DFT results

Q: What does HSE06 give for F incorporated on the O sublattice (F_O) in BaIn2O4 (space group I4_1/amd) (on 1 of 16 sublattice sites) (remark: doubtful: it includes the strain energy of another functional's geometry)?
A: The substitution energy is -0.3 eV.

Task: estimate the r²SCAN+SOC result for Zr incorporated on the Ta sublattice (Zr_Ta) in Mo3Nb2Ta (space group Cmm2) (on 1 of 4 sublattice sites) (remark: doubtful: it includes the strain energy of another functional's geometry).
Answer: substitution energy 0.7 eV

Q: What does r²SCAN+rVV10 give for Pt substituting for Ir (site 2 of 2) in TaIr (space group Pmma) (1 in 12)?
A: The substitution energy is -0.2 eV.

Q: What does r2SCAN give for Sn incorporated on the Zn sublattice (Sn_Zn) in O4SiZn2 (space group I-42d) (on 1 of 8 sublattice sites)?
A: The substitution energy is 2.3 eV.

Task: estimate the r2SCAN result for Bi incorporated on the Pt sublattice (Bi_Pt) in L12 CrPt3 (space group Pm-3m) (on 1 of 24 sublattice sites) (remark: doubtful).
Answer: substitution energy 1.0 eV

Task: estimate the SevenNet-l3i5 (machine-learned potential) result for Br incorporated on the Se sublattice (Br_Se) in Cu3NbSeTe3 (space group R3m) (on 1 of 4 sublattice sites).
Answer: substitution energy 0.4 eV

Q: What does r²SCAN+rVV10 give for In substituting for Cd in Ba2CdSe3 (space group Pnma) (1 in 8) (remark: doubtful)?
A: The substitution energy is 0.9 eV.

Task: estimate the LDA result for Se incorporated on the Te sublattice (Se_Te) (site 1 of 3) in Cd2Hg2STe3 (space group Pmm2) (on 1 of 12 sublattice sites) (remark: doubtful: it includes the strain energy of another functional's geometry).
Answer: substitution energy -0.3 eV

Q: What does r2SCAN give for Sn incorporated on the Al sublattice (Sn_Al) (site 1 of 7) in Al7AsGaP7 (space group Cm) (on 1 of 14 sublattice sites)?
A: The substitution energy is 2.4 eV.

Task: estimate the HSE06 result for S incorporated on the F sublattice (S_F) in F3Lu (space group Pm-3m) (on 1 of 24 sublattice sites) (remark: doubtful: it includes the strain energy of another functional's geometry).
Answer: substitution energy 5.8 eV

Q: What does r2SCAN give for Ru incorporated on the Ir sublattice (Ru_Ir) in AgIrSc2 (space group P4/mmm) (on 1 of 8 sublattice sites)?
A: The substitution energy is 0.9 eV.

Q: What does PET-MAD-S 1.6 (machine-learned potential) give for Cd substituting for Mg (4-fold site) in Mg9Si5 (space group P63/m) (1 in 18)?
A: The substitution energy is 0.5 eV.

Task: estimate the PBEsol result for Sn incorporated on the Si sublattice (Sn_Si) (site 3 of 4) in GeSi3 (space group P-4m2) (on 1 of 24 sublattice sites).
Answer: substitution energy 0.5 eV

Q: What does r²SCAN+D3(BJ) give for Nb incorporated on the Zr sublattice (Nb_Zr) (next to 4 S and 2 Se) in SSeZr (space group Pm) (on 1 of 8 sublattice sites) (remark: doubtful)?
A: The substitution energy is 2.3 eV.

Task: estimate the MACE-MPA-0 (machine-learned potential) result for Cd substituting for Ga (14-fold site) in YRh4CuGa2 (space group P4/mmm) (1 in 8).
Answer: substitution energy 1.0 eV

Q: What does PBEsol give for Ge incorporated on the Sn sublattice (Ge_Sn) in Ag7Sn (space group Fm-3m) (on 1 of 4 sublattice sites)?
A: The substitution energy is 0.4 eV.

Task: estimate the r2SCAN result for Re substituting for Ta (site 2 of 2) in Ta3N5 (space group Cmcm) (1 in 18).
Answer: substitution energy 4.5 eV

Q: What does r2SCAN give for Hf incorporated on the Mo sublattice (Hf_Mo) (site 1 of 5) in Mo5TaW (space group I4mm) (on 1 of 25 sublattice sites)?
A: The substitution energy is 0.8 eV.

Q: What does TM give for Bi incorporated on the S sublattice (Bi_S) (next to 4 Cd) in CdHgS2 (space group P3m1) (on 1 of 16 sublattice sites) (remark: doubtful: it includes the strain energy of another functional's geometry)?
A: The substitution energy is 2.9 eV.

Q: What does r²SCAN+D3(BJ)-ATM give for Tl incorporated on the Cd sublattice (Tl_Cd) (site 5 of 5) in Cd5Se5TeZn (space group Pmm2) (on 1 of 10 sublattice sites) (remark: doubtful: it includes the strain energy of another functional's geometry)?
A: The substitution energy is 1.4 eV.

Task: estimate the HSE06+D3(BJ) result for Zr substituting for Hf (site 3 of 4) in Hf4SnS7Se3 (space group P3m1) (1 in 12).
Answer: substitution energy 0.0 eV

Task: estimate the PBEsol result for Zn incorporated on the Al sublattice (Zn_Al) (next to 1 As and 3 P) in Al6AsP5 (space group C222) (on 1 of 24 sublattice sites).
Answer: substitution energy 1.5 eV

Q: What does MACE-MPA-0 (machine-learned potential) give for Cu incorporated on the Ni sublattice (Cu_Ni) in Ni2Si2Zr (space group I4/mmm) (on 1 of 10 sublattice sites)?
A: The substitution energy is 0.8 eV.

Q: What does r²SCAN+rVV10 give for Fe incorporated on the Rh sublattice (Fe_Rh) in CuRhV6 (space group Pm-3) (on 1 of 4 sublattice sites)?
A: The substitution energy is 1.1 eV.